compound & method & remark & result \\
\hline
cubic CaO(100)/α-Cr2O3(10-11) heterojunction & r²SCAN+rVV10 with HSE06 band edges & - & valence band offset (CaO relative to Cr2O3) -1.13 eV; conduction band offset (CaO relative to Cr2O3) -0.361 eV \\
F-43m GaSb(100) on I4/mcm Ba3TiS5(001) & r²SCAN+rVV10 with HSE06 band edges & - & valence band offset (GaSb relative to Ba3TiS5) 1.00 eV; conduction band offset (GaSb relative to Ba3TiS5) -0.587 eV \\
orthorhombic RbO(011)/tetragonal AgYTe2(100) heterojunction & r²SCAN+rVV10 with HSE06 band edges & - & valence band offset (RbO relative to AgYTe2) 0.519 eV; conduction band offset (RbO relative to AgYTe2) 2.58 eV \\
Pnma CaZrO3(001) on F-43m TiCoSb(110) & r²SCAN+rVV10 with HSE06 band edges & - & valence band offset (CaZrO3 relative to TiCoSb) -3.57 eV; conduction band offset (CaZrO3 relative to TiCoSb) 0.660 eV \\
tetragonal Cu2ZnGeSe4(001)/orthorhombic AlInN2(010) [wurtzite (10-10)] heterojunction, coincidence cell 2 & r²SCAN+rVV10 with HSE06 band edges & - & valence band offset (Cu2ZnGeSe4 relative to AlInN2) 0.904 eV; conduction band offset (Cu2ZnGeSe4 relative to AlInN2) -0.815 eV \\
Fm-3m PbS(110) on Ia-3 Y2O3(110) & r²SCAN+rVV10 with HSE06 band edges & - & valence band offset (PbS relative to Y2O3) 2.30 eV; conduction band offset (PbS relative to Y2O3) -2.93 eV \\
Pca21 HfO2(210) on P3221 SiO2(10-10) & r²SCAN+rVV10 with HSE06 band edges & - & valence band offset (HfO2 relative to SiO2) 0.748 eV; conduction band offset (HfO2 relative to SiO2) -1.08 eV \\
wurtz-stannite Cu2HgSiS4(110)/tetragonal SnO2(100) heterojunction & r²SCAN+rVV10 with HSE06 band edges & - & valence band offset (Cu2HgSiS4 relative to SnO2) 2.65 eV; conduction band offset (Cu2HgSiS4 relative to SnO2) 1.43 eV \\
orthorhombic Sr2Nb2O7(010)/half-Heusler VFeSb(110) heterojunction & r²SCAN+rVV10 with HSE06 band edges & - & valence band offset (Sr2Nb2O7 relative to VFeSb) -3.32 eV; conduction band offset (Sr2Nb2O7 relative to VFeSb) -0.709 eV \\
rhombohedral GeSb2Te4(0001)/cubic MgSe(100) heterojunction & r²SCAN+rVV10 with HSE06 band edges & - & valence band offset (GeSb2Te4 relative to MgSe) 0.710 eV; conduction band offset (GeSb2Te4 relative to MgSe) -1.60 eV \\
P-3m1 MgCl2(0001) on Fm-3m Be2C(111) & r²SCAN+rVV10 with HSE06 band edges & - & valence band offset (MgCl2 relative to Be2C) -5.34 eV; conduction band offset (MgCl2 relative to Be2C) -0.247 eV \\
P4/nmm NaMgAs(001) on P42/nmc ZrO2(001) & r²SCAN+rVV10 with HSE06 band edges & - & valence band offset (NaMgAs relative to ZrO2) 4.31 eV; conduction band offset (NaMgAs relative to ZrO2) 0.376 eV \\
F-43m GaN(110) on P63/mmc LiO(11-20) & r²SCAN+rVV10 with HSE06 band edges & - & valence band offset (GaN relative to LiO) 1.73 eV; conduction band offset (GaN relative to LiO) 0.371 eV \\
Fm-3m CdF2(110) on I-42d CuGaS2(101), fit 2 & r²SCAN+rVV10 with HSE06 band edges & - & valence band offset (CdF2 relative to CuGaS2) -3.98 eV; conduction band offset (CdF2 relative to CuGaS2) -0.938 eV \\
Fm-3m YN(100) on Pmc21 AlGaN2(010) [wurtzite (10-10)] & r²SCAN+rVV10 with HSE06 band edges & - & valence band offset (YN relative to AlGaN2) 1.13 eV; conduction band offset (YN relative to AlGaN2) -2.19 eV \\
orthorhombic Al2TiO5(010)/hexagonal MoTe2(0001) heterojunction & r²SCAN+rVV10 with HSE06 band edges & - & valence band offset (Al2TiO5 relative to MoTe2) -3.85 eV; conduction band offset (Al2TiO5 relative to MoTe2) -0.333 eV \\
pyrochlore Lu2Sn2O7(110)/perovskite KTaO3(110) heterojunction & r²SCAN+rVV10 with HSE06 band edges & - & valence band offset (Lu2Sn2O7 relative to KTaO3) -0.591 eV; conduction band offset (Lu2Sn2O7 relative to KTaO3) 0.431 eV \\
I-42m Zr3GeO8(103) on Fddd RuGa2(111) & r²SCAN+rVV10 with HSE06 band edges & - & valence band offset (Zr3GeO8 relative to RuGa2) -4.14 eV; conduction band offset (Zr3GeO8 relative to RuGa2) 0.982 eV \\
R-3m Tl2O(0001) on R-3m RbErS2(0001) & r²SCAN+rVV10 with HSE06 band edges & 4f levels left out & valence band offset (Tl2O relative to RbErS2) -0.909 eV; conduction band offset (Tl2O relative to RbErS2) -3.11 eV \\
Fm-3m SrF2(110) on Pm-3m BaSnO3(110), fit 2 & r²SCAN+rVV10 with HSE06 band edges & - & valence band offset (SrF2 relative to BaSnO3) -2.40 eV; conduction band offset (SrF2 relative to BaSnO3) 4.09 eV \\
tetragonal Cu2ZnGeS4(001)/Ruddlesden-Popper Ca3Ti2O7(100) heterojunction & r²SCAN+rVV10 with HSE06 band edges & - & valence band offset (Cu2ZnGeS4 relative to Ca3Ti2O7) 1.59 eV; conduction band offset (Cu2ZnGeS4 relative to Ca3Ti2O7) -0.779 eV \\
tetragonal Cu2ZnGeS4(001)/cubic KBr(100) heterojunction & r²SCAN+rVV10 with HSE06 band edges & - & valence band offset (Cu2ZnGeS4 relative to KBr) 2.00 eV; conduction band offset (Cu2ZnGeS4 relative to KBr) -1.86 eV \\
SnSe(100) [Pnma]/trigonal BaMg2Sb2(0001) heterojunction & r²SCAN+rVV10 with HSE06 band edges & - & valence band offset (SnSe relative to BaMg2Sb2) -0.551 eV; conduction band offset (SnSe relative to BaMg2Sb2) -0.734 eV \\
wurtzite-stannite Cu2ZnSiS4(010)/tetragonal ZrO2(101) heterojunction, coincidence cell 2 & r²SCAN+rVV10 with HSE06 band edges & - & valence band offset (Cu2ZnSiS4 relative to ZrO2) 2.75 eV; conduction band offset (Cu2ZnSiS4 relative to ZrO2) -0.246 eV \\